First-principles data

- Si0.5Ge0.5(100)-(2×1), with one H on each dimer atom, then modified (added O: 13.1 per nm²), recoil ejection of SiO from the surface, kick along the outward normal to the group SiO as a whole with ligands that it shared with its neighbours, which has 3 Si-O and 1 O-Si bonds to the surface and whose Si lies 4.83 Å below the highest atom, 1.22 nm² cell at 0 K, one trajectory after a recoil of 22.4 eV: r2SCAN molecular dynamics kinetic energy of the SiO along the normal (at 64.47 fs) 2.67 eV, kinetic energy of the SiO along the normal (at 81.25 fs) 1.36 eV, kinetic energy of the SiO along the normal (at 103.75 fs) 1.02 eV, kinetic energy of the SiO along the normal (at 129.25 fs) 0.75 eV, kinetic energy of the SiO along the normal (at 159.11 fs) 0.52 eV, kinetic energy of the SiO along the normal (at 191.71 fs) 0.53 eV